Crystal  Theory  Remark  Result
gas-phase reaction Zr(NEtMe)4 → Zr(NHMe)(NEtMe)3 + C2H4  ωB97M-V//PBE0-D3(BJ)  not checked against measurements  one-step enthalpy of the transition state relative to the reactants at 298 K 265.1 kJ/mol; single-step Gibbs free energy barrier at 298 K and 1 bar 267 kJ/mol; single-step Gibbs free energy barrier at 500 K and 1 bar 267 kJ/mol; single-step Gibbs free energy barrier at 700 K and 1 bar 268 kJ/mol
the gas-phase reaction AlMe2(O2CH) → AlHMe2 + CO2  r2SCAN-D4//PBE0-D3(BJ)  not checked against measurements; the saddle lies below the separated products  one-step enthalpy of the transition state relative to the reactants at 298 K 172.1 kJ/mol